First-principles data

anatase TiO2 with 2 Ga for Ti and 1 W for Ti in 8 formula units, lowest arrangement found, stress-free, space group Cm, the ideal anatase cell's axes a ≤ b / PBEsol on r²SCAN+rVV10 geometries (remark: not checked against measurements) / mean Born effective charge of W along a 6.72 e / mean Born effective charge of W along b 6.94 e / mean Born effective charge of W along c 7.47 e / mean Born effective charge of O along a -2.88 e / mean Born effective charge of O along b -2.86 e / mean Born effective charge of O along c -2.57 e
anatase-type TiO₂ with Ti-site co-doping by 2 In and 1 W per 8 formula units, most favorable arrangement found, P1 symmetry, no external stress, a ≤ b in the ideal anatase frame / PBEsol on r²SCAN+rVV10 geometries (remark: not checked against measurements) / mean Born effective charge of W along a 6.48 e / mean Born effective charge of W along b 6.46 e / mean Born effective charge of W along c 7.19 e / mean Born effective charge of O along a -2.82 e / mean Born effective charge of O along b -2.77 e / mean Born effective charge of O along c -2.52 e